Q: What does DFT-PBE give for SnPN₃ in Amm2, #38?
A: The lowest zone-center optical phonon frequency (negative if imaginary) is -54.56 cm^-1, the ε_∞ (isotropic average) is 5.084 and the directionally averaged long-wavelength refractive index is 2.255.

Q: What does GFN1-xTB (tight binding) give for NbRu₁₁ in R32, #155?
A: The lowest zone-center optical phonon frequency (negative if imaginary) is 103.6 cm^-1.